Simulation summary

Crystal	System	Theory	Remark	Result
Si<sub>0.5</sub>Ge<sub>0.5</sub>(100), with OH on each dimer's Si and H on its Ge, on alternate sides of the row	reaction O-H* + ZnEt2 → O-ZnEt* + C2H6 (first ligand exchange), 1.22 nm² surface cell	transition-state theory on r2SCAN+rVV10	this method missed its lab check on barriers; one random arrangement of the alloy	log10 of the reaction rate per free site in s⁻¹ from the gas at 1 Torr and 100 °C 0.6; log10 of the reaction rate per free site in s⁻¹ from the gas at 1 Torr and 200 °C 0.4; log10 of the reaction rate per free site in s⁻¹ from the gas at 1 Torr and 300 °C 0.3; log10 of the reaction rate per free site in s⁻¹ from the gas at 1 Torr and 400 °C 0.3; log10 of the rate coefficient in s⁻¹ for crossing the barrier out of the adsorbed state at 100 °C 3.2; log10 of the rate coefficient in s⁻¹ for crossing the barrier out of the adsorbed state at 200 °C 5.2
(0001) face of β-Si<sub>3</sub>N<sub>4</sub> bearing 6.0 NH<sub>2</sub> and 6.0 NH per 100 Å²	reaction N-H* + SiMe2Cl2 → N-SiMe2Cl* + HCl (first ligand exchange), 1.50 nm² supercell	transition-state theory on RPBE//r2SCAN+rVV10	r2SCAN+rVV10 missed its lab check on barriers	log10 of the reaction rate per free site (s⁻¹) from the gas phase at 1 Torr and 100 °C -21.0; log10 of the reaction rate per free site (s⁻¹) from the gas phase at 1 Torr and 200 °C -16.7; log10 of the reaction rate per free site (s⁻¹) from the gas phase at 1 Torr and 300 °C -13.9; log10 of the reaction rate per free site (s⁻¹) from the gas phase at 1 Torr and 400 °C -11.9
hydroxylated α-Al<sub>2</sub>O<sub>3</sub> substrate, (0001) face, bridging OH site density 15.3 nm⁻²	reaction O-Al(OiPr)2* + H2O → O-Al(OH)(OiPr)* + iPrOH (co-reactant's ligand exchange; following O-H* + Al(OiPr)3 → O-Al(OiPr)2* + iPrOH; the grafted Al is bonded to one O and two OH of the surface), 1.37 nm² surface cell	transition-state theory on HSE06-D3(BJ)//r2SCAN+rVV10	r2SCAN+rVV10 missed its lab check on barriers; the products lie above the transition state	log10 of the reaction rate per free site in s⁻¹ from the gas at 1 Torr and 100 °C 4.7; log10 of the reaction rate per free site in s⁻¹ from the gas at 1 Torr and 200 °C 4.1; log10 of the reaction rate per free site in s⁻¹ from the gas at 1 Torr and 300 °C 3.6; log10 of the reaction rate per free site in s⁻¹ from the gas at 1 Torr and 400 °C 3.4; log10 of the rate coefficient in s⁻¹ for crossing the barrier out of the adsorbed state at 100 °C 8.5; log10 of the rate coefficient in s⁻¹ for crossing the barrier out of the adsorbed state at 200 °C 9.4
F-terminated Ge(001)-(2×1)	reaction H2(g) + F* → H* + HF(g) (exchange with a surface group; the two bonds swap partners) at a surface Ge atom, 2.56 nm² surface cell	transition-state theory on HSE06-D3(BJ)//r2SCAN+rVV10	not checked against measurements	log10 of the reaction rate per free site in s⁻¹ from the gas at 1 Torr and 300 °C -8.8; log10 of the reaction rate per free site in s⁻¹ from the gas at 1 Torr and 400 °C -6.8; log10 of the reaction rate per free site in s⁻¹ from the gas at 1 Torr and 500 °C -5.4
α-cristobalite SiO2(101) with 4.9 single silanols per nm²	etch step (*NH)Si(CH3)3 + H2O(g) → *NH2 + Si(CH3)3(OH)(g) (H2O breaking the last Si-N back bond), 1.63 nm² cell	transition-state theory on HSE06-D3(BJ)//r2SCAN+rVV10 with a ωB97M-V cluster correction	r2SCAN+rVV10 missed its lab check on barriers; a lower path may exist	log10 of the reaction rate per free site in s⁻¹ from the gas phase at 1 Torr and 25 °C -10.5; log10 of the reaction rate per free site in s⁻¹ from the gas phase at 1 Torr and 250 °C -5.7; log10 of the reaction rate per free site in s⁻¹ from the gas phase at 1 Torr and 600 °C -3.1; common logarithm of the rate coefficient in s⁻¹ for crossing the barrier from the adsorbed state at 25 °C -10.1; common logarithm of the rate coefficient in s⁻¹ for crossing the barrier from the adsorbed state at 250 °C -1.1; common logarithm of the rate coefficient in s⁻¹ for crossing the barrier from the adsorbed state at 600 °C 3.7
Si(111):Cl (1 Cl per top Si)	etch step (*Si)3SiCl + H2O(g) → (*Si)2SiCl(OH) + *SiH (H2O breaking the Si-Si back bond), 1.15 nm² surface cell	transition-state theory on rev-vdW-DF2//r2SCAN+rVV10	r2SCAN+rVV10 missed its lab check on barriers	log10 of the reaction rate per free site in s⁻¹ from the gas phase at 1 Torr and 25 °C -31.4; log10 of the reaction rate per free site in s⁻¹ from the gas phase at 1 Torr and 250 °C -17.0; log10 of the reaction rate per free site in s⁻¹ from the gas phase at 1 Torr and 600 °C -9.2; common logarithm of the rate coefficient in s⁻¹ for crossing the barrier from the adsorbed state at 25 °C -24.9
(01-12) surface of InF<sub>3</sub>	ligand transfer F* + SiCl4 → Cl* + SiFCl3, which hands Cl to a top In atom (originally bonded to 6 F; already with 1 Cl in place of as many F), 1.17 nm² surface cell	transition-state theory on HSE06-D3(BJ)//r2SCAN+rVV10	r2SCAN+rVV10 missed its lab check on barriers; a lower path may exist	log10 of the reaction rate per free site (s⁻¹) from the gas at 1 Torr and 150 °C -2.0; log10 of the reaction rate per free site (s⁻¹) from the gas at 1 Torr and 250 °C -1.3; log10 of the reaction rate per free site (s⁻¹) from the gas at 1 Torr and 350 °C -0.9; log10 of the unimolecular rate constant in s⁻¹ at 150 °C, adsorbed state to transition state 3.8; log10 of the unimolecular rate constant in s⁻¹ at 250 °C, adsorbed state to transition state 5.4; log10 of the unimolecular rate constant in s⁻¹ at 350 °C, adsorbed state to transition state 6.5
diamond(100)-(2×1), with one H on each dimer atom	etch step (*C)2(*CH)CH + HF(g) → (*C)2CHF + *CH2 (HF breaking the C-C dimer bond), 1.01 nm² cell	transition-state theory on rev-vdW-DF2//r2SCAN+rVV10	r2SCAN+rVV10 missed its lab check on barriers	log10 of the reaction rate per free site in s⁻¹ from the gas phase at 1 Torr and 25 °C -37.3; log10 of the reaction rate per free site in s⁻¹ from the gas phase at 1 Torr and 250 °C -19.7; log10 of the reaction rate per free site in s⁻¹ from the gas phase at 1 Torr and 600 °C -10.3; common logarithm of the rate coefficient in s⁻¹ for crossing the barrier from the adsorbed state at 25 °C -30.6